Calculations on intact adsorbed Si2Cl6 on Ru(0001) slab with an ordered (2×2) overlayer of O adatoms in threefold hcp positions (¼ monolayer) (θ = 0.99 nm⁻²) with r²SCAN on r²SCAN+rVV10 geometries (remark: at best metastable, as a reacted form is lower) yield a WF after adsorption of 5.62 eV.